## VPd9Zn2 (space group P4/mmm, No. 123), neutral vanadium-on-zinc antisite, supercell size: 48 atoms, reference: pure elements
vdW-DF3-opt2 results
remark: doubtful: it includes the strain energy of another functional's geometry
formation energy: -0.14 eV

## Sc4TeSe3 (space group Pmmm, No. 47), neutral missing scandium atom (site 3 of 3), supercell of 32 atoms
r²SCAN+SOC results
density of states within about 0.4 eV of the Fermi level: 0.596 states/eV per atom

## L21 TaCo2Al
PBEsol+DMFT results
largest lasting moment of a d shell in the paramagnet: 0.475 μB
largest instantaneous moment of a d shell: 1.448 μB

## (100)-oriented TiBi2 surface (space group Fddd, No. 70), 4.3 Å slab
r²SCAN results
mean distance to the nearest neighbour: 2.787 Å
distance between the film's outermost nuclei: 4.277 Å
shortest distance between two atoms: 2.674 Å

## LaP5 (space group P21/m, No. 11), barium dopant on a lanthanum site, 16.7% Ba substitution
GGA-PBEsol results
remark: doubtful: this method may have relaxed the cell to another structure than the given one
calculated gap between filled and empty levels: 0.000 eV

## Mg5Ni (space group P4/mmm, No. 123)
PET-OMat-S (machine-learned potential) results
remark: without LO-TO splitting
highest zone-center phonon frequency: 277 cm-1

## HoNi4Au (space group F-43m)
GGA-PBEsol results
density of states within about 0.4 eV of the Fermi level: 1.798 states/eV per atom
spin polarisation near the Fermi level: -48.23 %
largest spin moment on one atom: 3.786 μB

## YSeF (space group P63/mmc, No. 194), arsenic dopant on a selenium site, 1 in every 8 substituted
r²SCAN results
lattice constant a: 3.965 Å
lattice constant c: 8.111 Å
mean distance from the doped site to its 12 nearest neighbours: 3.077 Å
change in volume per atom: 0.589 %

## (100)-oriented CaAl2Se4 surface (space group I422, No. 97), 14.9 Å slab
HSE06 results
electron affinity: 3.10 eV

## (100)-oriented BaTiRhP2 surface (space group I-4m2, No. 119), 5.9 Å slab
GGA-PBEsol results
surface energy: 1.50 J/m2

## SnGe3Si (space group Cm, No. 8), aluminum dopant on a germanium site (site 4 of 6), 1 in every 18 substituted
HSE06 results
calculated widest gap near the Fermi level: 0.612 eV
calculated gap between filled and empty levels: 0.000 eV

## Ti2Pt2In (space group P4/mbm, No. 127)
r²SCAN+SOC results
density of states within about 0.2 eV of the Fermi level: 0.599 states/eV per atom